First-principles data

Formula	Space group	System	Functional	Remark	Result
intermetallic V2Rh2GaAl	P-6m2	-	DFT-PBEsol	-	average DOS within approximately ±0.2 eV of the Fermi level 0.584 states/eV per atom; arithmetic mean of the Voigt and Reuss shear moduli 60.34 GPa; VRH-averaged elastic modulus E 164.6 GPa; elastic constant C11 339.4 GPa; elastic constant C12 174.1 GPa; elastic constant C13 98.33 GPa
Hf2NbSiC4	P3m1	-	SCAN	doubtful: it includes the strain energy of another functional's geometry	E_f -0.2 eV atom⁻¹
MoSbF6	R-3	-	mBJ	-	hole eff. mass (directional harmonic avg.) 3.089 m_0; maximum local spin moment 2.673 μB
AlPd3WMo2Ge2	Pm	same cell size and shape as Mo2WCo3AlGe2	DFT-r2SCAN	-	avg. NN distance rNN 2.402 angstrom; average distance from the Pd site to its first coordination shell 2.614 angstrom